compound; space group; case; functional; remark; γ_surf [J m⁻²]
Ba2AuP; R3m; (11-20) surface, 4.6 Å film; DFT (LDA); doubtful: it includes the strain energy of another functional's geometry; 0.60
VCo3Ni4; I4/mmm, no. 139; (100) face, film 5.2 angstroms in thickness; DFT-PBEsol; doubtful; 2.94
Cd2In2O5; R3m, no. 160; (11-20) face, film 3.5 angstroms in thickness; MACE-MPA-0 (machine-learned potential); -; 0.61
YPo; Fm-3m, no. 225; (001) face, film 9.4 angstroms in thickness; r2SCAN+rVV10; -; 0.46